Simulation summary

HSE06 predicts that trigonal RaPb₂P₂ (space group P3̄m1, no. 164) (remark: doubtful: it includes the strain energy of another functional's geometry) has a formation energy of -0.3 eV per atom.

r2SCAN gives InGa2AlSb4 (space group Fmm2) a density of 5.224 g/cm³ and a mean distance to the nearest neighbour of 2.688 Å.

SevenNet-0 (machine-learned potential) gives rhombohedral MgTi₃Ru₄ (space group R3̄m, no. 166) a bulk modulus of 172 GPa.

r2SCAN+D3(BJ) predicts that C6H10Cl4N4Pt (space group P-1) (at 2 GPa) (remark: doubtful) has a hole mass (harmonic mean over directions) of 2.902 m_e.

HSE12 predicts that monoclinic AgIr₂Cu₂₁ (space group P2/m, no. 10) has a computed band gap of 0.0 eV.

r2SCAN gives Ni2ZnSn4 (space group R-3m) a computed band gap of 0.0 eV.

r2SCAN+D3(BJ) predicts that trigonal CdGeTeO₆ (space group P3̄1m, no. 162) (-1.5% biaxial strain parallel to (0001)) has an energy relative to the unstrained cell of 6.784 meV/atom and a mean in-plane stress, positive in tension of -5.693 GPa.

PBEsol predicts that monoclinic ScLu₅N₆ (space group C2/m, no. 12) has a bulk modulus of 188 GPa.

r2SCAN+D3(BJ) gives monoclinic WTiSSe₃ (space group C2/m, no. 12) (under 1.5 GPa pressure) a density of states within about 0.4 eV of the Fermi level of 0.497 states/eV per atom.

HSE06 gives tetragonal TiCr₅In₂ (space group P4̄m2, no. 115) a computed band gap of 0.0 eV.

LDA gives FePb2C6N6 (space group P-3) (remark: doubtful) a hole mass (harmonic mean over directions) of 1.401 m_e.

r2SCAN gives rhombohedral MgFeSn₂O₆ (space group R3, no. 146) a formation energy of -1.9 eV per atom.

evGW0@r2SCAN gives C14H24Si2 (space group C2/m) a computed smallest direct gap of 7.800 eV.

PET-OMat-S (machine-learned potential) predicts that monoclinic BaGd₂S₃ (space group C2/m, no. 12) has a volume of 25 Å³ per atom.

rVV10 predicts that graphite (carbon) (space group P6₃/mmc, no. 194) (+0.75% uniaxial strain parallel to [11̄00]) has an energy relative to the unstrained cell of 1.509 meV/atom and a uniaxial stress, positive in tension of 7.490 GPa.

vdW-DF2 predicts that hexagonal TiPdNiAl (space group P6̄m2, no. 187) has a density of states within about 0.2 eV of the Fermi level of 0.796 states/eV per atom.